Simulation summary

Compound & Theory & Remark & Result \\
\hline
melt-quenched amorphous 57.6SnO2·13In2O3·19.2HfO2·10.2ZnO & r2SCAN+rVV10 & a learned potential made the glass & c_v (harmonic, 100 K) 0.152 J/(g K); c_v (harmonic, 150 K) 0.223 J/(g K); c_v (harmonic, 200 K) 0.279 J/(g K); c_v (harmonic, 250 K) 0.321 J/(g K); c_v (harmonic, 300 K) 0.351 J/(g K); c_v (harmonic, 400 K) 0.390 J/(g K) \\
melt-quenched amorphous W50Ir10B40 & DFT-r2SCAN & a learned potential made the glass & c_v (harmonic, 100 K) 0.0980 J/(g K); c_v (harmonic, 150 K) 0.127 J/(g K); c_v (harmonic, 200 K) 0.148 J/(g K); c_v (harmonic, 250 K) 0.163 J/(g K); c_v (harmonic, 300 K) 0.174 J/(g K); c_v (harmonic, 400 K) 0.189 J/(g K) \\
melt-quenched amorphous Ge8As28Te40Se24 & r2SCAN+rVV10 & a learned potential made the glass & c_v (harmonic, 100 K) 0.194 J/(g K); c_v (harmonic, 150 K) 0.223 J/(g K); c_v (harmonic, 200 K) 0.237 J/(g K); c_v (harmonic, 250 K) 0.244 J/(g K); c_v (harmonic, 300 K) 0.248 J/(g K); c_v (harmonic, 400 K) 0.252 J/(g K) \\
melt-quenched amorphous B5C90N5 (3.092 g/cm3) & r2SCAN+rVV10 & a learned potential made the glass & c_v (harmonic, 100 K) 0.0559 J/(g K); c_v (harmonic, 150 K) 0.165 J/(g K); c_v (harmonic, 200 K) 0.316 J/(g K); c_v (harmonic, 250 K) 0.488 J/(g K); c_v (harmonic, 300 K) 0.663 J/(g K); c_v (harmonic, 400 K) 0.978 J/(g K) \\
a-Co78Hf14Nb8 & DFT-r2SCAN & a learned potential made the glass & c_v (harmonic, 500 K) 0.311 J/(g K); c_v (harmonic, 600 K) 0.313 J/(g K) \\
amorphous Zn54In22Sn19Ga5 oxide & r2SCAN+rVV10 & a learned potential made the glass & c_v (harmonic, 500 K) 0.489 J/(g K); c_v (harmonic, 600 K) 0.503 J/(g K) \\
melt-quenched amorphous 62TiO2·27GeO2·11ZrO2 & r2SCAN+rVV10 & a learned potential made the glass & c_v (harmonic, 100 K) 0.218 J/(g K); c_v (harmonic, 150 K) 0.348 J/(g K); c_v (harmonic, 200 K) 0.452 J/(g K); c_v (harmonic, 250 K) 0.531 J/(g K); c_v (harmonic, 300 K) 0.590 J/(g K); c_v (harmonic, 400 K) 0.669 J/(g K) \\
a-Fe61Co16Si11B12 & DFT-r2SCAN & a learned potential made the glass & c_v (harmonic, 500 K) 0.494 J/(g K); c_v (harmonic, 600 K) 0.502 J/(g K) \\
melt-quenched amorphous Si55N22O6H17 (2.617 g/cm3) & r2SCAN+rVV10 & a learned potential made the glass & c_v (harmonic, 100 K) 0.244 J/(g K); c_v (harmonic, 150 K) 0.407 J/(g K); c_v (harmonic, 200 K) 0.548 J/(g K); c_v (harmonic, 250 K) 0.665 J/(g K); c_v (harmonic, 300 K) 0.760 J/(g K); c_v (harmonic, 400 K) 0.897 J/(g K) \\
melt-quenched amorphous Ga18Ge35Te26Se21 & r2SCAN+rVV10 & a learned potential made the glass & c_v (harmonic, 100 K) 0.205 J/(g K); c_v (harmonic, 150 K) 0.241 J/(g K); c_v (harmonic, 200 K) 0.258 J/(g K); c_v (harmonic, 250 K) 0.267 J/(g K); c_v (harmonic, 300 K) 0.272 J/(g K); c_v (harmonic, 400 K) 0.277 J/(g K) \\
melt-quenched amorphous 95.3ZrO2·4.7La2O3 & r2SCAN+rVV10 & a learned potential made the glass & c_v (harmonic, 500 K) 0.523 J/(g K); c_v (harmonic, 600 K) 0.539 J/(g K) \\
a-W70Al30 & DFT-r2SCAN & a learned potential made the glass; some cells are partly ordered & c_v (harmonic, 100 K) 0.110 J/(g K); c_v (harmonic, 150 K) 0.139 J/(g K); c_v (harmonic, 200 K) 0.154 J/(g K); c_v (harmonic, 250 K) 0.163 J/(g K); c_v (harmonic, 300 K) 0.168 J/(g K); c_v (harmonic, 400 K) 0.174 J/(g K) \\
melt-quenched amorphous Ge34Sb31Te35 & r2SCAN+rVV10 & a learned potential made the glass & c_v (harmonic, 100 K) 0.181 J/(g K); c_v (harmonic, 150 K) 0.206 J/(g K); c_v (harmonic, 200 K) 0.217 J/(g K); c_v (harmonic, 250 K) 0.222 J/(g K); c_v (harmonic, 300 K) 0.225 J/(g K); c_v (harmonic, 400 K) 0.229 J/(g K) \\
melt-quenched amorphous Si0.61La0.39O1.381N0.283 & r2SCAN+rVV10 & a learned potential made the glass & c_v (harmonic, 500 K) 0.568 J/(g K); c_v (harmonic, 600 K) 0.597 J/(g K) \\
melt-quenched amorphous 55.6TiO2·11.1Al2O3·33.3TeO2 & r2SCAN+rVV10 & a learned potential made the glass & c_v (harmonic, 100 K) 0.210 J/(g K); c_v (harmonic, 150 K) 0.324 J/(g K); c_v (harmonic, 200 K) 0.414 J/(g K); c_v (harmonic, 250 K) 0.484 J/(g K); c_v (harmonic, 300 K) 0.536 J/(g K); c_v (harmonic, 400 K) 0.605 J/(g K) \\
amorphous Hf79Al15La6 oxide & r2SCAN+rVV10 & a learned potential made the glass & c_v (harmonic, 500 K) 0.349 J/(g K); c_v (harmonic, 600 K) 0.361 J/(g K) \\
amorphous C60H40 at 1.812 g/cm³ & r2SCAN+rVV10 & a learned potential made the glass & c_v (harmonic, 100 K) 0.234 J/(g K); c_v (harmonic, 150 K) 0.418 J/(g K); c_v (harmonic, 200 K) 0.607 J/(g K); c_v (harmonic, 250 K) 0.800 J/(g K); c_v (harmonic, 300 K) 0.993 J/(g K); c_v (harmonic, 400 K) 1.36 J/(g K) \\
melt-quenched amorphous Si0.86B0.14O0.291N1.093 & r2SCAN+rVV10 & a learned potential made the glass & c_v (harmonic, 500 K) 0.986 J/(g K); c_v (harmonic, 600 K) 1.06 J/(g K) \\
amorphous In32Sn28Zn20Zr20 oxide & r2SCAN+rVV10 & a learned potential made the glass & c_v (harmonic, 500 K) 0.467 J/(g K); c_v (harmonic, 600 K) 0.481 J/(g K) \\
amorphous Al49La34Ba17 oxide & r2SCAN+rVV10 & a learned potential made the glass & c_v (harmonic, 500 K) 0.500 J/(g K); c_v (harmonic, 600 K) 0.518 J/(g K) \\
amorphous Fe57Co30Ta13 & DFT-r2SCAN & a learned potential made the glass; some cells are partly ordered & c_v (harmonic, 100 K) 0.194 J/(g K); c_v (harmonic, 150 K) 0.257 J/(g K); c_v (harmonic, 200 K) 0.288 J/(g K); c_v (harmonic, 250 K) 0.305 J/(g K); c_v (harmonic, 300 K) 0.315 J/(g K); c_v (harmonic, 400 K) 0.326 J/(g K) \\
melt-quenched amorphous 79HfO2·15ZrO2·6BaO & r2SCAN+rVV10 & a learned potential made the glass & c_v (harmonic, 100 K) 0.124 J/(g K); c_v (harmonic, 150 K) 0.183 J/(g K); c_v (harmonic, 200 K) 0.229 J/(g K); c_v (harmonic, 250 K) 0.264 J/(g K); c_v (harmonic, 300 K) 0.289 J/(g K); c_v (harmonic, 400 K) 0.321 J/(g K) \\
melt-quenched amorphous P10Te10Se80 & r2SCAN+rVV10 & a learned potential made the glass & c_v (harmonic, 500 K) 0.309 J/(g K); c_v (harmonic, 600 K) 0.311 J/(g K) \\
a-Fe68Ta16Cu7P9 & DFT-r2SCAN & a learned potential made the glass; some cells are partly ordered & c_v (harmonic, 500 K) 0.326 J/(g K); c_v (harmonic, 600 K) 0.329 J/(g K) \\
melt-quenched amorphous Si0.49Y0.3Al0.21O1.313N0.288 & r2SCAN+rVV10 & a learned potential made the glass & c_v (harmonic, 100 K) 0.213 J/(g K); c_v (harmonic, 150 K) 0.337 J/(g K); c_v (harmonic, 200 K) 0.441 J/(g K); c_v (harmonic, 250 K) 0.525 J/(g K); c_v (harmonic, 300 K) 0.594 J/(g K); c_v (harmonic, 400 K) 0.692 J/(g K) \\
amorphous Ti39Ta37Zr24 oxide & r2SCAN+rVV10 & a learned potential made the glass & c_v (harmonic, 500 K) 0.489 J/(g K); c_v (harmonic, 600 K) 0.507 J/(g K) \\
a-Fe82.6Cu1Si3.1B13.3 & DFT-r2SCAN & a learned potential made the glass & c_v (harmonic, 500 K) 0.482 J/(g K); c_v (harmonic, 600 K) 0.490 J/(g K) \\
amorphous Fe57B32Si11 & DFT-r2SCAN & a learned potential made the glass & c_v (harmonic, 100 K) 0.232 J/(g K); c_v (harmonic, 150 K) 0.351 J/(g K); c_v (harmonic, 200 K) 0.432 J/(g K); c_v (harmonic, 250 K) 0.487 J/(g K); c_v (harmonic, 300 K) 0.525 J/(g K); c_v (harmonic, 400 K) 0.572 J/(g K) \\
melt-quenched amorphous 88.9SiO2·11.1B2O3 & r2SCAN+rVV10 & a learned potential made the glass; the cells have voids & c_v (harmonic, 100 K) 0.272 J/(g K); c_v (harmonic, 150 K) 0.421 J/(g K); c_v (harmonic, 200 K) 0.549 J/(g K); c_v (harmonic, 250 K) 0.659 J/(g K); c_v (harmonic, 300 K) 0.753 J/(g K); c_v (harmonic, 400 K) 0.901 J/(g K) \\
amorphous Si82Al18 oxynitride with 73% N & r2SCAN+rVV10 & a learned potential made the glass & c_v (harmonic, 100 K) 0.178 J/(g K); c_v (harmonic, 150 K) 0.332 J/(g K); c_v (harmonic, 200 K) 0.474 J/(g K); c_v (harmonic, 250 K) 0.598 J/(g K); c_v (harmonic, 300 K) 0.703 J/(g K); c_v (harmonic, 400 K) 0.861 J/(g K) \\
melt-quenched amorphous 26.6In2O3·41.8ZnO·31.6SnO2 & r2SCAN+rVV10 & a learned potential made the glass & c_v (harmonic, 500 K) 0.454 J/(g K); c_v (harmonic, 600 K) 0.467 J/(g K) \\
melt-quenched amorphous 71.3ZnO·9.8Ga2O3·13.8SiO2·5.2In2O3 & r2SCAN+rVV10 & a learned potential made the glass & c_v (harmonic, 500 K) 0.580 J/(g K); c_v (harmonic, 600 K) 0.599 J/(g K) \\